DFT results

DFT-PBE predicts that ZrAlN (space group P31m) (on the lattice of TiAlN) has a density of electronic states g(E) within roughly 0.2 eV on either side of the Fermi level of 0.371 states/eV per atom.

DFT-PBEsol gives Mo2Ru5Co (space group Amm2) (+2% biaxial strain in the (010) plane) a density of electronic states g(E) within roughly 0.2 eV on either side of the Fermi level of 0.931 states/eV per atom.